DFT results

Ta2NiSi in Amm2 was studied in DFT-r2SCAN, where its CIE L* equals 75, its CIELAB a* equals 1, its color parameter b* equals 3 and its CIELAB chroma C* equals 3.
Within DFT-r2SCAN, Ba2Ni4InSn in P-3m1 is found to have a CIE L* of 76, a CIELAB a* of -3, a color parameter b* of 2 and a CIELAB chroma C* of 3.